Computed values

Calculations on an As atom occupying a Te lattice site (AsTe) (site 2 of 2) in monoclinic ordered PtS$_{0.5}$SeTe$_{0.5}$ (Pm, monoclinic) (1-in-4 replacement) with rVV10 yield a N(E) within ~0.4 eV of E$_{F}$ of 0.268 states/eV per atom.
With N12, we obtain for a neutral Au-on-vanadium antisite (Au$_{\mathrm{V}}$) in tetragonal Hf$_{2}$VAuC (hafnium vanadium gold carbide) (P4/mmm, tetragonal) (30-atom supercell) a N(E) within ~0.4 eV of E$_{F}$ of 0.619 states/eV per atom, a spin polarization near the Fermi level of -3.53 %, a total spin moment per cell of 3.311 Bohr magnetons and a largest single-site spin moment (m$_{max}$) of 0.836 Bohr magnetons.
With N12, we obtain for Au5Sn (R32) a N(E) within ~0.4 eV of E$_{F}$ of 0.272 states/eV per atom.
With PBEsol, we obtain for a Mo substitutional (MoFe) in epsilon-Fe (1-in-36 replacement) (remark: doubtful: it relaxed to a cell whose proportions differ from the given one's by over 8%) a N(E) within ~0.4 eV of E$_{F}$ of 1.244 states/eV per atom, a total spin moment per cell of 0.073 Bohr magnetons and a largest single-site spin moment (m$_{max}$) of 0.844 Bohr magnetons.
With PBEsol, we obtain for Hf substituting for Ca in Ca3InO (Pm-3m) (1 in 21) a N(E) within ~0.4 eV of E$_{F}$ of 0.496 states/eV per atom.
With HSE06, we obtain for tetragonal Pb$_{2}$ZnSnTe$_{4}$ (lead zinc tin telluride) (P4/mmm, tetragonal) (remark: doubtful) a N(E) within ~0.4 eV of E$_{F}$ of 0.172 states/eV per atom.
Calculations on a neutral Sc vacancy (VSc) (next to 3 As and 3 Te) in triclinic Sc$_{6}$GeAs$_{2}$Te$_{3}$ (P-1, triclinic) (36-atom supercell) with optB88-vdW yield a N(E) within ~0.4 eV of E$_{F}$ of 0.319 states/eV per atom.
Calculations on a Mo atom occupying a vanadium lattice site (Mo$_{\mathrm{V}}$) in A15 V$_{3}$Ge (Pm-3n, cubic) (16.7% Mo doping) with HSE06 yield a N(E) within ~0.4 eV of E$_{F}$ of 0.717 states/eV per atom.
With r2SCAN, we obtain for B substituting for C in NbCrGaC (P63mc) (1 in 8) a N(E) within ~0.4 eV of E$_{F}$ of 0.611 states/eV per atom.
With LDA, we obtain for Ca2Cu4ZnSi3 (P-4m2) a N(E) within ~0.4 eV of E$_{F}$ of 0.395 states/eV per atom.
Calculations on a neutral Ag vacancy (4-fold site) in Ba2Ag3In4Ga (P-4m2) (30-atom cell) with PBEsol (remark: doubtful: it relaxed to a cell whose proportions differ from the given one's by over 8%) yield a N(E) within ~0.4 eV of E$_{F}$ of 0.532 states/eV per atom.
Calculations on Mn substituting for Li in Li2OsCl6 (R-3) (1 in 8) with r2SCAN yield a N(E) within ~0.4 eV of E$_{F}$ of 0.302 states/eV per atom, a spin polarization near the Fermi level of -94.04 %, a total spin moment per cell of 12 Bohr magnetons and a largest single-site spin moment (m$_{max}$) of 4.552 Bohr magnetons.
Calculations on C15 NbCr2 (Fd-3m) with rVV10 yield a N(E) within ~0.4 eV of E$_{F}$ of 1.153 states/eV per atom.
With HSE06, we obtain for monoclinic intermetallic CoPt$_{3}$Ni$_{4}$ (Cm, monoclinic) a N(E) within ~0.4 eV of E$_{F}$ of 0.306 states/eV per atom, a spin polarization near the Fermi level of -37.86 % and a largest single-site spin moment (m$_{max}$) of 2.256 Bohr magnetons.
With TM, we obtain for tetragonal intermetallic RhHg$_{2}$ (P4/mmm, tetragonal) a N(E) within ~0.4 eV of E$_{F}$ of 0.420 states/eV per atom.
Calculations on As substituting for Ge in Mg3PtGa3Ge2 (P-62m) (25% As) with TPSS yield a N(E) within ~0.4 eV of E$_{F}$ of 0.243 states/eV per atom.
Calculations on trigonal intermetallic Y$_{6}$CoSn$_{2}$ (P31m, trigonal) with r2SCAN yield a N(E) within ~0.4 eV of E$_{F}$ of 1.142 states/eV per atom.
Calculations on orthorhombic intermetallic Hf$_{5}$MoCu$_{2}$ (Fmmm, orthorhombic) with PBEsol yield a N(E) within ~0.4 eV of E$_{F}$ of 0.992 states/eV per atom.
With SCAN+rVV10, we obtain for a Hg atom occupying a Zn lattice site (HgZn) (next to 1 Rh, 9 Ti and 4 Zn) in tetragonal intermetallic Ti$_{3}$RhZn$_{2}$ (P4mm, tetragonal) (1-in-8 replacement) a N(E) within ~0.4 eV of E$_{F}$ of 0.671 states/eV per atom.
Calculations on a Te atom occupying a Se lattice site (TeSe) in tetragonal RbCo$_{2}$Se$_{2}$ (rubidium cobalt selenide) (I4/mmm, tetragonal) (1-in-10 replacement) with LDA yield a N(E) within ~0.4 eV of E$_{F}$ of 0.911 states/eV per atom, a spin polarization near the Fermi level of 19.39 %, a total spin moment per cell of 8.664 Bohr magnetons and a largest single-site spin moment (m$_{max}$) of 0.789 Bohr magnetons.
Calculations on an I atom occupying a Se lattice site (ISe) (site 4 of 7) in monoclinic ordered TaMoS$_{0.5}$Se$_{3.5}$ (Pm, monoclinic) (1-in-14 replacement) with rVV10 yield a N(E) within ~0.4 eV of E$_{F}$ of 0.474 states/eV per atom.
Calculations on a neutral Al vacancy (VAl) (4-fold site) in hexagonal intermetallic ScNi$_{2}$Al$_{3}$ (P6$_{3}$/mmc, hexagonal) (48-atom supercell) with LDA yield a N(E) within ~0.4 eV of E$_{F}$ of 0.434 states/eV per atom.
Calculations on a neutral Y-on-Cu antisite (YCu) (12-fold site) in orthorhombic intermetallic YCu$_{3}$Al$_{2}$ (Cmmm, orthorhombic) (36-atom supercell) with PBEsol yield a N(E) within ~0.4 eV of E$_{F}$ of 0.396 states/eV per atom.
Calculations on monoclinic Mo$_{2}$As$_{2}$P (Cm, monoclinic) with r2SCAN-L yield a N(E) within ~0.4 eV of E$_{F}$ of 0.425 states/eV per atom.